## Ta3Mo3C4 (space group P3m1)
r²SCAN results
theoretical band gap: 0.0 eV